Simulation summary

Boltzmann equation in r2SCAN run on AgGa2AsSe2 [I-4m2] finished: share of the lattice thermal conductivity that is tunnelling between modes at 300 K by the Boltzmann equation in r2SCAN = 5.54 %, ratio of the best direction's lattice thermal conductivity to the worst's at 300 K by the Boltzmann equation in r2SCAN = 2.79, lattice thermal conductivity in its worst direction at 300 K by the Boltzmann equation in r2SCAN = 0.87 W/(m K), mean width of the phonons, as a share of their frequency, at 300 K by the Boltzmann equation in r2SCAN = 3.62 %, mean lattice thermal conductivity at 300 K by the Boltzmann equation in r2SCAN = 1.92 W/(m K)
Boltzmann equation in r2SCAN run on cubic BaSnO3 [Pm-3m] finished: share of the lattice thermal conductivity that is tunnelling between modes at 300 K by the Boltzmann equation in r2SCAN = 4.00 %, ratio of the best direction's lattice thermal conductivity to the worst's at 300 K by the Boltzmann equation in r2SCAN = 1.00, lattice thermal conductivity in r2SCAN at 300 K in the worst direction = 8.45 W/(m K), mean width of the phonons, as a share of their frequency, at 300 K by the Boltzmann equation in r2SCAN = 2.30 %, mean lattice thermal conductivity at 300 K by the Boltzmann equation in r2SCAN = 8.45 W/(m K) [lab value: thermal conductivity 9.7 W/(m K) (cubic, ceramic, 298 K, about 95% dense, laser flash)]
Boltzmann equation in r2SCAN run on Ag2GaAlS4 [#82] finished: share of the lattice thermal conductivity that is tunnelling between modes at 300 K by the Boltzmann equation in r2SCAN = 12.89 %, ratio of the best direction's lattice thermal conductivity to the worst's at 300 K by the Boltzmann equation in r2SCAN = 1.25, lattice thermal conductivity in its worst direction at 300 K by the Boltzmann equation in r2SCAN = 0.83 W/(m K), mean width of the phonons, as a share of their frequency, at 300 K by the Boltzmann equation in r2SCAN = 3.81 %, mean lattice thermal conductivity at 300 K by the Boltzmann equation in r2SCAN = 0.97 W/(m K)
Boltzmann equation in r2SCAN run on Mg2Si2AsP3 [#5] finished: share of the lattice thermal conductivity that is tunnelling between modes at 300 K by the Boltzmann equation in r2SCAN = 0.53 %, ratio of the lattice thermal conductivity in r2SCAN at 300 K in the best direction to that in the worst = 1.21, lattice thermal conductivity in r2SCAN at 300 K in the worst direction = 18.42 W/(m K), mean width of the phonons, as a share of their frequency, in r2SCAN at 300 K = 0.6 %, mean lattice thermal conductivity at 300 K by the Boltzmann equation in r2SCAN = 19.91 W/(m K)
Boltzmann equation in r2SCAN run on La3BiO7 [#63] finished: share of the lattice thermal conductivity that is tunnelling between modes at 300 K by the Boltzmann equation in r2SCAN = 14.86 %, ratio of the best direction's lattice thermal conductivity to the worst's at 300 K by the Boltzmann equation in r2SCAN = 1.69, lattice thermal conductivity in its worst direction at 300 K by the Boltzmann equation in r2SCAN = 2.43 W/(m K), mean width of the phonons, as a share of their frequency, at 300 K by the Boltzmann equation in r2SCAN = 4.53 %, mean lattice thermal conductivity at 300 K by the Boltzmann equation in r2SCAN = 3.19 W/(m K)
Boltzmann equation in r2SCAN run on GaAl2N3 [#8] finished: share of the lattice thermal conductivity that is tunnelling between modes at 300 K by the Boltzmann equation in r2SCAN = 0.10 %, ratio of the best direction's lattice thermal conductivity to the worst's at 300 K by the Boltzmann equation in r2SCAN = 1.48, lattice thermal conductivity in its worst direction at 300 K by the Boltzmann equation in r2SCAN = 105.81 W/(m K), mean width of the phonons, as a share of their frequency, at 300 K by the Boltzmann equation in r2SCAN = 0.26 %, mean lattice thermal conductivity in r2SCAN at 300 K = 129.26 W/(m K)
Boltzmann equation in r2SCAN+rVV10 run on W2TeS3 [P3m1] finished: share of the lattice thermal conductivity that is tunnelling between modes at 300 K by the Boltzmann equation in r2SCAN = 0.05 %, ratio of the best direction's lattice thermal conductivity to the worst's at 300 K by the Boltzmann equation in r2SCAN = 71.33, lattice thermal conductivity in r2SCAN with dispersion forces at 300 K in the worst direction = 1.27 W/(m K), mean width of the phonons, as a share of their frequency, in r2SCAN with dispersion forces at 300 K = 0.2 %, mean lattice thermal conductivity at 300 K by the Boltzmann equation in r2SCAN = 60.66 W/(m K)
Boltzmann equation in r2SCAN run on Mg2TeO5 [#15] finished: share of the lattice thermal conductivity that is tunnelling between modes at 300 K by the Boltzmann equation in r2SCAN = 4.63 %, ratio of the best direction's lattice thermal conductivity to the worst's at 300 K by the Boltzmann equation in r2SCAN = 1.58, lattice thermal conductivity in its worst direction at 300 K by the Boltzmann equation in r2SCAN = 8.62 W/(m K), mean width of the phonons, as a share of their frequency, at 300 K by the Boltzmann equation in r2SCAN = 1.47 %, mean lattice thermal conductivity in r2SCAN at 300 K = 10.44 W/(m K)
Boltzmann equation in r2SCAN+rVV10 run on Ga4SnSb2Te [#121] finished: share of the lattice thermal conductivity that is tunnelling between modes at 300 K by the Boltzmann equation in r2SCAN = 1.04 %, ratio of the best direction's lattice thermal conductivity to the worst's at 300 K by the Boltzmann equation in r2SCAN = 1.12, lattice thermal conductivity in its worst direction at 300 K by the Boltzmann equation in r2SCAN = 13.39 W/(m K), mean width of the phonons, as a share of their frequency, at 300 K by the Boltzmann equation in r2SCAN = 0.74 %, mean lattice thermal conductivity at 300 K by the Boltzmann equation in r2SCAN = 14.43 W/(m K), mean lattice thermal conductivity in r2SCAN with dispersion forces at 300 K in grains of 20 nm = 2.833 W/(m K)
Boltzmann equation in r2SCAN+rVV10 run on MgZn2Te3 [Imm2] finished: share of the lattice thermal conductivity that is tunnelling between modes at 300 K by the Boltzmann equation in r2SCAN = 0.65 %, ratio of the best direction's lattice thermal conductivity to the worst's at 300 K by the Boltzmann equation in r2SCAN = 1.11, lattice thermal conductivity in its worst direction at 300 K by the Boltzmann equation in r2SCAN = 12.90 W/(m K), mean width of the phonons, as a share of their frequency, at 300 K by the Boltzmann equation in r2SCAN = 1.06 %, mean lattice thermal conductivity in r2SCAN with dispersion forces at 300 K = 13.4 W/(m K)
Boltzmann equation in r2SCAN run on MgCdSi2P4 [#82] finished: share of the lattice thermal conductivity that is tunnelling between modes at 300 K by the Boltzmann equation in r2SCAN = 0.76 %, ratio of the best direction's lattice thermal conductivity to the worst's at 300 K by the Boltzmann equation in r2SCAN = 1.10, lattice thermal conductivity in its worst direction at 300 K by the Boltzmann equation in r2SCAN = 12.63 W/(m K), mean width of the phonons, as a share of their frequency, at 300 K by the Boltzmann equation in r2SCAN = 0.74 %, mean lattice thermal conductivity at 300 K by the Boltzmann equation in r2SCAN = 13.51 W/(m K)
Boltzmann equation in r2SCAN+rVV10 run on BeSnSb2 [#122] finished: share of the lattice thermal conductivity that is tunnelling between modes at 300 K by the Boltzmann equation in r2SCAN = 0.41 %, ratio of the best direction's lattice thermal conductivity to the worst's at 300 K by the Boltzmann equation in r2SCAN = 1.14, lattice thermal conductivity in its worst direction at 300 K by the Boltzmann equation in r2SCAN = 18.42 W/(m K), mean width of the phonons, as a share of their frequency, at 300 K by the Boltzmann equation in r2SCAN = 0.46 %, mean lattice thermal conductivity at 300 K by the Boltzmann equation in r2SCAN = 20.13 W/(m K), mean lattice thermal conductivity in r2SCAN with dispersion forces at 300 K in grains of 20 nm = 2.57 W/(m K)